First-principles data

crystal; case; method; remark; result
the gas-phase reaction Ag(OEt) → AgH + MeCHO; -; r²SCAN-D4//PBE0-D3(BJ); not checked against measurements; reaction enthalpy at 298 K 26.9 kJ/mol
the gas-phase reaction Al(C2H5)2(hfac) → AlH(C2H5)(hfac) + C2H4; hfac: hexafluoroacetylacetonate; PBE0-D3(BJ); the same calculation in ωB97M-V missed its lab check on main-group barriers; "activation enthalpy at 298 K (one step) 208.9 kJ/mol; activation entropy at 298 K and 1 bar (one step) -5 J/(mol K)"